## the gas-phase ion-pair formation e⁻ + TMDSO → (CH3)2SiHOSi(CH3)2⁺ + H⁻ + e⁻, parent molecule: 1,1,3,3-tetramethyldisiloxane
ωB97M-V//ωB97X-D3(BJ) results
remark: not checked against measurements
thermochemical threshold energy at 0 K: 8.99 eV

## the reaction C2H2* → CHC* + H* on Al/Ni-terminated NiAl(110) precovered with 12.8 Al per nm², 0.94 nm² cell
harmonic transition-state theory on RPBE//rev-vdW-DF2 results
remark: the barrier may be too high, as the path starts above the reactants' lowest state
log10 of the forward rate constant in s⁻¹ (200 °C): -2.2
log10 of the forward rate constant in s⁻¹ (300 °C): 0.5
log10 of the forward rate constant in s⁻¹ (400 °C): 2.4
log10 of the reaction probability per collision from the gas (300 °C): -4.5

## low-density amorphous InGaZnO4 (4.75 g/cm³), Zn atom (bonded to 4 O at 1.93 to 2.10 Å), no defects, quench #8
r2SCAN with semicore states results
remark: such values missed their lab check; a learned potential made the glass
quadrupole coupling C_Q of ⁶⁷Zn: 28.7 MHz

## amorphous In-Ga-Zn oxide (In:Ga:Zn = 4:2:3), O atom (bonded to 2 Ga and 1 Zn; 3.89 Å from the defect) at interstitial H (charge -1; as H on metal; nearest metals In at 1.8 Å, In at 2.0 Å, Ga at 2.1 Å, In at 2.6 Å and In at 3.5 Å)
LAK on r2SCAN geometries results
remark: such values missed their lab check; a learned potential made the glass; usually not the lowest form at this charge
quadrupole coupling C_Q of ¹⁷O: 3.59 MHz

## B substituting for Si at the coincidence interface of Si-terminated CoSi2(111) with N-terminated WC-type TaN(0001), one solute atom per 0.86 nm², matched at 7:12 surface cells, rotated by 10.9°, TaN strained by -2.2% and -2.2%
DFT (r2SCAN) results
remark: not checked against measurements; an idealized interface, with no sites tried inside the TaN; a lower structure may exist; the clean interface may be only metastable; the solute relaxes over 1 Å off that site
segregation energy from a substitutional site in bulk CoSi2 (negative if bound) (most stable site): -1.17 eV

## α-quartz silicon dioxide [P3221, trigonal], potassium interstitial defect (K_i)
DD-RSH-CAM results
remark: a lower state may be missing; this method missed its lab check on levels
zero phonon line (hole capture at charge 0): 10.02 eV
relaxation energy (hole capture at charge 0): 3.30 eV
mean phonon energy (hole capture at charge 0): 71 meV
lower bound on the Huang Rhys factor (hole capture at charge 0): 46.4
classical barrier to nonradiative capture (hole capture at charge 0): 3.41 eV
emission peak if radiative (hole capture at charge 0): 6.72 eV

## Co substituting for one Ir atom at a depth of 2.2 Å in Ir(111)
rev-vdW-DF2 results
remark: its moment differs between functionals, so its structure may too
change in the slab's magnetic moment: 2.1 μB

## O interstitial in amorphous In-Ga-Zn-O (In:Ga:Zn = 4:1:1), where, in charge state 0, a peroxide bond joins an O with 2.21 and 2.24 Å bonds to In and an O with 2.16, 2.19 and 2.36 Å bonds to In
HISS results
remark: a learned potential made the glass; not checked against measurements, and a related check on crystals missed; a single hole may be bound too weakly; one site in one model; includes a lasting rearrangement of the glass
effective correlation energy U: -0.86 eV